Calculated properties

formula & symmetry & system & theory & calculated band gap [eV] \\
\hline
HgZn4S5 & I-4 & +1.6% biaxial strain in the (001) plane & DFT-HSE06 & 2.5 \\